Calculated properties

Calculations on the recoil ejection of F from the surface of Si(100)-(2×1), with one H on each dimer atom, then modified (H replaced by F: 6.8 per nm²) (kick along the outward normal to the F atom, which has 1 F-Si bond to the surface and is outermost, 1.18 nm² cell at 0 K) with r2SCAN meta-GGA yield an interatomic distance in the F–Si bond to the surface before momentum transfer of 1.61 angstrom and a pre-kick Bader charge of the kicked F of -0.85 e.